First-principles data

triclinic SrSc₂(SeO₃)₄ (P1̄), La-for-Sr substitution by r2SCAN with HSE06 band edges -> no-phonon line energy for hole trapping by the defect in charge state -1 2.88 eV, Franck-Condon shift d_FC for capture of a hole by a center of charge -1 1.24 eV, average vibrational quantum for hole capture by a center of charge -1 57 meV, lower limit on the Huang–Rhys factor for hole capture by a center of charge -1 21.7, classical barrier ΔE_b for non-radiative hole capture in the -1 charge state 0.54 eV, PL band maximum ħω_max for radiative capture of a VBM hole in charge state -1 1.64 eV
alpha-ZrW₂O₈, Er-for-Zr substitution by r2SCAN with HSE06 band edges -> FWHM at room temperature of the luminescence from electron capture by a centre of charge 0 0.79 eV
monoclinic NaPb₂IO₆ (P2₁/c), (101̄) facet, outermost layer O, subsurface O and O, from the bulk band edges by DFT-HSE06 -> conduction band minimum below the vacuum level 2.14 eV
triclinic Li₄WO₅ (P1̄), vanadium-for-Li substitution, site 2i at 0.07 0.19 0.7, in the growth that favours it most by r2SCAN with HSE06 band edges (remark: further charges may be stable) -> defect formation energy E^f for a mid-gap Fermi level -1.42 eV
orthorhombic Li₂O (Pnma), C-for-O substitution by DFT-HSE06 (remark: further charges may be stable) -> double acceptor level (-1/-2) above E_v 4.73 eV, double acceptor level (-1/-2) below E_c 2.76 eV
wurtzite-stannite Cu₂CdGeS₄, N-for-S substitution, site 2a at 0 0.7 0.35, in the growth that favours it most by r2SCAN with HSE06 band edges (remark: further charges may be stable) -> defect formation energy E^f for a mid-gap Fermi level 2.43 eV
cubic MgAg₂Ga (Fm3̄m), (111) facet, outermost layer a half layer of Mg, subsurface Ag by DFT-r2SCAN -> direction-averaged surface stress (tensile positive) 1.2 N/m
monoclinic NaBiGeS₃ (P2₁/m) by r2SCAN+rVV10 -> calculated E_g (1L) 1.66 eV, calculated minimum direct band gap of the monolayer 1.81 eV, calculated monolayer band gap with spin-orbit coupling 1.26 eV